DFT results

Task: estimate the r2SCAN+rVV10 result for cubic Ba$_{12}$In$_{3}$O$_{4}$ (space group Im-3, No. 204).
Answer: net moment 0.00 μB/atom

Q: What does r2SCAN+rVV10 give for tetragonal Y$_{5}$AsTe$_{4}$ (space group I4/mmm, No. 139)?
A: The net moment is 0.00 μB/atom.

Q: What does hybrid DFT (HSE06) give for orthorhombic HoCrB$_{4}$ (space group Pbam, No. 55) (remark: 4f moments left out)?
A: The net moment is 0.00 μB/atom.

Task: estimate the DFT (r2SCAN) result for tetragonal HfNi$_{2}$Si$_{2}$ (space group I4/mmm, No. 139).
Answer: net moment 0.00 μB/atom

Task: estimate the DFT (r2SCAN) result for tetragonal TiPt$_{5}$Ga (space group P4/mmm, No. 123).
Answer: net moment 0.00 μB/atom

Q: What does DFT (r2SCAN) give for monoclinic PdCrTe$_{4}$ (space group P2/m, No. 10)?
A: The net moment is 0.00 μB/atom.

Q: What does DFT (r2SCAN) give for cubic HfTaRe$_{2}$ (space group Fm-3m, No. 225)?
A: The net moment is 0.00 μB/atom.

Task: estimate the DFT (r2SCAN) result for tetragonal Zr$_{2}$MoIn (space group P4/mmm, No. 123).
Answer: net moment 0.00 μB/atom